First-principles data

## Sc2CdO4 (Pnma, orthorhombic)
r²SCAN results
calculated E_P at the smallest direct gap: 0.03 eV

## SnAsP (Pbam)
r²SCAN+rVV10 results
compression modulus: 29 GPa

## Cu2LuCa2Si2S (R-3m, rhombohedral), spin-orbit: if heavy
the Boltzmann equation for a metal (r²SCAN, scaled by Ziman's formula, with PBEsol's spin-orbit correction) results
phonon-limited resistivity at 77 K from the Ziman formula (r2SCAN, including any spin-orbit correction): 2.87 uOhm cm

## Y4Rh3PtBiTe3 (R3m)
r²SCAN+rVV10 results
cell volume per atom: 23.2 Å3/atom